Task: estimate the DFT-r2SCAN result for SnGe [Imm2] (+2% biaxial strain parallel to (010)).
Answer: cell volume per atom 30 Å³ per atom

Task: estimate the DFT-r2SCAN result for Hf2TaBa3O9 [P4/mmm].
Answer: cell volume per atom 14 Å³ per atom

Task: estimate the DFT-PBEsol result for Ni4N [P-43m] (-1% biaxial strain in the (001) plane).
Answer: cell volume per atom 10 Å³ per atom

Q: What does DFT (LDA) give for Cu2CaO2 [I41/amd] (-1.6% axial strain in the [110] direction)?
A: The cell volume per atom is 12 Å³ per atom.

Task: estimate the MACE-MPA-0 (machine-learned potential) result for RuGe [F-43m].
Answer: cell volume per atom 21 Å³ per atom

Q: What does DFT-PBEsol give for TaSi [Cmmm]?
A: The cell volume per atom is 15 Å³ per atom.

Task: estimate the DFT (LDA) result for YLa [P-6m2] (+3.6% biaxial strain parallel to (0001)).
Answer: cell volume per atom 33 Å³ per atom

Q: What does PET-MAD-S 1.6+D3(BJ) (machine-learned potential) give for Al4YN5 [R-3m] (+2% biaxial strain parallel to (10-10))?
A: The cell volume per atom is 10 Å³ per atom.